{"compound": "Ba4HfZrSn2O12", "space_group": "I4/mmm", "method": "PBE", "electron effective mass m* [m_e]": 0.29}